When AgGeTe3 in Cc is calculated with r2SCAN+rVV10, the Ge–Te nearest-neighbor distance is 2.57 Å and the Ag–Te nearest-neighbor distance is 2.76 Å.
We ran r²SCAN on Sc₂Ni₃Si in P6₃/mmc, hexagonal and found that its Ni–Si nearest-neighbor distance is 2.40 Å and its Sc–Ni nearest-neighbor distance is 2.76 Å.
We ran r²SCAN on CoRhIr in Imm2, orthorhombic and found that its Rh–Ir nearest-neighbor distance is 2.60 Å and its Co–Ir nearest-neighbor distance is 2.62 Å.
When LaAg3Au in P21/m is calculated with r²SCAN, the Ag–Au nearest-neighbor distance is 2.77 Å, the Ag–Ag nearest-neighbor distance is 2.78 Å and the La–Au nearest-neighbor distance is 3.16 Å.
When Fe₂NbAl in P4/mmm, tetragonal is calculated with r²SCAN, the Fe–Al nearest-neighbor distance is 2.60 Å and the Fe–Nb nearest-neighbor distance is 2.60 Å.
We ran r²SCAN on Sc₃Al₂Ge₄ in C2/m, monoclinic and found that its Al–Ge nearest-neighbor distance is 2.53 Å and its Sc–Ge nearest-neighbor distance is 2.77 Å.
We ran r²SCAN on MgHf₃Ni₈ in R3m, rhombohedral and found that its Ni–Ni nearest-neighbor distance is 2.39 Å, its Hf–Ni nearest-neighbor distance is 2.76 Å and its Mg–Ni nearest-neighbor distance is 2.79 Å.
When Nd₃Ni₁₃B₂ in P6/mmm, hexagonal is calculated with r²SCAN, the Ni–B nearest-neighbor distance is 2.04 Å, the Ni–Ni nearest-neighbor distance is 2.43 Å and the Nd–Ni nearest-neighbor distance is 2.88 Å.
When C8H20N6O4S2 in P-1 is calculated with r2SCAN+rVV10, the H–N nearest-neighbor distance is 1.04 Å, the C–H nearest-neighbor distance is 1.09 Å, the C–N nearest-neighbor distance is 1.18 Å, the C–O nearest-neighbor distance is 1.26 Å and the C–S nearest-neighbor distance is 1.63 Å.
When La₂Ir₃CuSb₄ in P4̄m2, tetragonal is calculated with r²SCAN, the Ir–Sb nearest-neighbor distance is 2.61 Å, the Cu–Sb nearest-neighbor distance is 2.66 Å and the La–Ir nearest-neighbor distance is 3.42 Å.
We ran r²SCAN on Hf₃RhIrCuAl₃ in P6̄, hexagonal and found that its Cu–Al nearest-neighbor distance is 2.49 Å, its Rh–Al nearest-neighbor distance is 2.71 Å, its Ir–Al nearest-neighbor distance is 2.72 Å and its Hf–Rh nearest-neighbor distance is 2.76 Å.
When BiTiGeO₆ in P3̄1c, trigonal is calculated with r²SCAN, the Ge–O nearest-neighbor distance is 1.89 Å, the Ti–O nearest-neighbor distance is 1.95 Å and the Bi–O nearest-neighbor distance is 2.27 Å.
We ran r2SCAN+rVV10 on Rb₂LiInP₂ in Ibam, orthorhombic and found that its In–P nearest-neighbor distance is 2.62 Å, its Li–P nearest-neighbor distance is 2.72 Å and its Rb–P nearest-neighbor distance is 3.41 Å.
We ran r²SCAN on Rb₃Ca₂Cl₂F₅ in I4/mmm, tetragonal and found that its Ca–F nearest-neighbor distance is 2.20 Å, its Ca–Cl nearest-neighbor distance is 2.76 Å and its Rb–F nearest-neighbor distance is 3.13 Å.
When ErPt₂Si₂ in P4/nmm, tetragonal is calculated with r²SCAN, the Pt–Si nearest-neighbor distance is 2.36 Å and the Er–Si nearest-neighbor distance is 3.14 Å.
When CaAu₄ZnGa₂ in R3̄m, rhombohedral is calculated with r²SCAN, the Au–Ga nearest-neighbor distance is 2.58 Å, the Au–Zn nearest-neighbor distance is 2.65 Å and the Ca–Au nearest-neighbor distance is 3.14 Å.
When Ni2Rh6Pt in C2/m is calculated with r²SCAN, the Ni–Rh nearest-neighbor distance is 2.61 Å, the Rh–Rh nearest-neighbor distance is 2.61 Å and the Ni–Pt nearest-neighbor distance is 2.65 Å.
We ran r2SCAN+rVV10 on La₂ZnSb in Amm2, orthorhombic and found that its Zn–Sb nearest-neighbor distance is 2.84 Å and its La–Zn nearest-neighbor distance is 3.20 Å.
We ran r²SCAN on La₃Rh₂In₃ in C2/m, monoclinic and found that its La–Rh nearest-neighbor distance is 2.65 Å, its Rh–In nearest-neighbor distance is 2.72 Å, its La–In nearest-neighbor distance is 3.34 Å and its In–In nearest-neighbor distance is 3.38 Å.
When Rb2WI2Cl4 in I4/mmm is calculated with r2SCAN+U+rVV10, the W–Cl nearest-neighbor distance is 2.38 Å, the W–I nearest-neighbor distance is 2.80 Å and the Rb–I nearest-neighbor distance is 3.69 Å.
We ran r²SCAN on Ti₈MnGa₂ in Immm, orthorhombic and found that its Ti–Mn nearest-neighbor distance is 2.34 Å, its Ti–Ga nearest-neighbor distance is 2.78 Å and its Ti–Ti nearest-neighbor distance is 2.79 Å.
We ran r2SCAN+rVV10 on In₃AlCl₆ in Cmc2₁, orthorhombic and found that its Al–Cl nearest-neighbor distance is 2.12 Å and its In–Cl nearest-neighbor distance is 2.82 Å.
We ran r²SCAN on In₂Ga₇Sn in Cmmm, orthorhombic and found that its Ga–Ga nearest-neighbor distance is 2.72 Å, its In–Ga nearest-neighbor distance is 2.79 Å and its Ga–Sn nearest-neighbor distance is 3.01 Å.
When Sr₂HfSnO₆ in Fm3̄m, cubic is calculated with r²SCAN, the Sn–O nearest-neighbor distance is 2.04 Å, the Hf–O nearest-neighbor distance is 2.05 Å and the Sr–O nearest-neighbor distance is 2.89 Å.
We ran r²SCAN on Ca₂Ir₃ZnAl₄ in P4̄m2, tetragonal and found that its Ir–Al nearest-neighbor distance is 2.50 Å, its Zn–Al nearest-neighbor distance is 2.51 Å and its Ca–Ir nearest-neighbor distance is 3.14 Å.
We ran r²SCAN on Mg₂HfIn₃ in Cmmm, orthorhombic and found that its Hf–In nearest-neighbor distance is 3.09 Å and its Mg–In nearest-neighbor distance is 3.09 Å.
When Mn₇PtN₂ in P4/mmm, tetragonal is calculated with r²SCAN, the Mn–N nearest-neighbor distance is 1.97 Å, the Mn–Mn nearest-neighbor distance is 2.77 Å and the Mn–Pt nearest-neighbor distance is 2.77 Å.
When K₃RhF₆ in C2/m, monoclinic is calculated with r²SCAN, the Rh–F nearest-neighbor distance is 1.98 Å and the K–F nearest-neighbor distance is 2.52 Å.
We ran r²SCAN on Ca₄AuN₂ in Cmcm, orthorhombic and found that its Ca–N nearest-neighbor distance is 2.40 Å and its Ca–Au nearest-neighbor distance is 2.99 Å.
We ran r²SCAN on RbNaPtF₆ in P312, trigonal and found that its Pt–F nearest-neighbor distance is 1.95 Å, its Na–F nearest-neighbor distance is 2.30 Å and its Rb–F nearest-neighbor distance is 2.80 Å.
When AgCd₂PaO₆ in C2/m, monoclinic is calculated with r²SCAN, the Ag–O nearest-neighbor distance is 2.00 Å, the Pa–O nearest-neighbor distance is 2.00 Å and the Cd–O nearest-neighbor distance is 2.13 Å.
We ran r²SCAN on K₃SrEu₂O₆ in C2/m, monoclinic and found that its Eu–O nearest-neighbor distance is 2.30 Å, its Sr–O nearest-neighbor distance is 2.51 Å and its K–O nearest-neighbor distance is 2.69 Å.